Simulation summary

compound  space group  system  theory  atomic volume [Å^3/atom]
Ge3Ta5Ti  #146  biaxial ε_∥ = -0.8%, (0001) plane  DFT-r2SCAN  17.8
Al2Ir2Mg  #59  -  DFT-PBEsol  15.9
Ag4Au3  #139  -  DFT-PBEsol  16.9
Zn2Hg2Se3S  Pm  -  SevenNet-0 (machine-learned potential)  26.2